A (01-15)-oriented surface of Hf2Zr2CN3 (#166) was studied in DFT-r2SCAN, where its vacuum work function equals 3.08 eV.
Within DFT-PBEsol, a (11-20)-oriented surface of Hf5Si3B (#193) is found to have a vacuum work function of 4.40 eV.
A (0001)-oriented surface of BaHg5 (#191) was studied in DFT-r2SCAN, where its vacuum work function equals 3.66 eV.
Within DFT-r2SCAN, the (110) surface of CoNiBe2 (Fm-3m) (no spin) is found to have a vacuum work function of 5.03 eV.
The (211) surface of Co3Pt (Pm-3m) was studied in DFT-r2SCAN, where its vacuum work function equals 4.70 eV.
Within DFT-r2SCAN, a (1 1 1)-oriented surface of TiPt2Zn (#225) is found to have a vacuum work function of 4.81 eV.
Within DFT-r2SCAN, a (1 1 0)-oriented surface of CoGaAl2 (#63) is found to have a vacuum work function of 4.36 eV.
The (100) surface of MgPd4Al3 (I4/mmm) was studied in DFT-r2SCAN, where its vacuum work function equals 4.61 eV.
The (10-12) surface of TiReC2 (P63/mmc) was studied in DFT-r2SCAN, where its vacuum work function equals 4.85 eV.
Within DFT-r2SCAN, a (0 0 1)-oriented surface of SrPtAl4Ge2 (#123) is found to have a vacuum work function of 2.47 eV.
Within r2SCAN+rVV10, the (20-1) surface of K2Cu3Se3 (C2/m) is found to have a vacuum work function of 4.24 eV.
A (1 1 0)-oriented surface of B2 HfPt was studied in DFT-r2SCAN, where its vacuum work function equals 3.93 eV.
Within DFT-r2SCAN, a (1 1 3)-oriented surface of TiNi11Be8 (#123) (spin-restricted) is found to have a vacuum work function of 4.73 eV.
A (1 1 1)-oriented surface of MnAg3 (#221) was studied in DFT-r2SCAN, where its vacuum work function equals 4.36 eV.
Within DFT-r2SCAN, a (2 0 1)-oriented surface of Nb6IrSi (#200) is found to have a vacuum work function of 4.22 eV.
Within DFT-r2SCAN, a (1 0 0)-oriented surface of L10 NiCu is found to have a vacuum work function of 4.50 eV.